Computed values

Within DFT-r2SCAN, a neutral Co-on-S antisite in Ti3CoS6 (space group R-3) (30-atom cell) is found to have a degree of spin polarisation around EF of -25.32 %, a total magnetization of the cell of 5.771 μ_B and a highest spin magnetic moment among all atomic sites of 2.057 μ_B.